Calculated properties

r2SCAN+rVV10 run on clean Cu(111), reaction AlEt3 → C6H14Al* + H* (by C-H scission; AlEt3 = triethylaluminium), 0.88 nm² cell (remark: crowded by its periodic images) finished: C–H separation at the saddle point for the bond that breaks = 2.58 Å, minimum possible magnitude of the transition state's imaginary frequency = 496 1/cm, ZPE correction to the transition-state energy, relative to the separated reactants = -0.20 eV
r2SCAN+rVV10 run on clean Ru(0001), reaction OMe* → H2C=O* + H* (ligand's decomposition on a metal; following MeOH → OMe* + H), 1.01 nm² cell finished: transition-state interatomic distance of the C–H bond broken in the reaction = 1.49 Å, lower-bound estimate of the transition structure's imaginary frequency = 817 1/cm
r2SCAN+rVV10 run on clean W(110), reaction Hf(OiPr)4 → C12H27HfO4* + H* (by C-H scission; Hf(OiPr)4 = tetraisopropoxohafnium), 1.48 nm² cell finished: C–H separation at the saddle point for the bond that breaks = 1.47 Å, minimum possible magnitude of the transition state's imaginary frequency = 1146 1/cm, ZPE correction to the transition-state energy, relative to the separated reactants = -0.18 eV
r2SCAN+rVV10 run on bare Mo(110), reaction PhCOOH → C7H5O2* + H* (by C-H scission; PhCOOH = benzoic acid), 1.12 nm² cell finished: C–H separation at the saddle point for the bond that breaks = 1.70 Å, minimum possible magnitude of the transition state's imaginary frequency = 1104 1/cm
r2SCAN+rVV10 run on bare TiN(100), reaction BuCCH → C6H9* + H* (by C-H scission, on the surface's metal atoms; BuCCH = 1-hexyne), 1.16 nm² cell finished: C–H separation at the saddle point for the bond that breaks = 1.66 Å, minimum possible magnitude of the transition state's imaginary frequency = 663 1/cm, ZPE correction to the transition-state energy, relative to the separated reactants = -0.15 eV
r2SCAN+rVV10 run on otherwise H-covered Si(001)-2×1, reaction SiH2CH3* → SiH* + CH4(g) (elimination from an adsorbed fragment; the group's CH3 leaves with one of its own H atoms) at the two atoms of one dimer (Si-SiH2CH3 and Si-H), 2.36 nm² cell finished: transition-state interatomic distance of the C–H bond made in the reaction = 1.51 Å, transition-state interatomic distance of the Si–C bond broken in the reaction = 2.27 Å, transition-state interatomic distance of the Si–H bond broken in the reaction = 1.52 Å, lower-bound estimate of the transition structure's imaginary frequency = 1170 1/cm
r2SCAN+rVV10 run on bare Pt(111), reaction aniline → C6H6N* + H* (by C-H scission), 1.07 nm² cell (remark: its electronic state is in doubt) finished: C–H separation at the saddle point for the bond that breaks = 1.71 Å, minimum possible magnitude of the transition state's imaginary frequency = 820 1/cm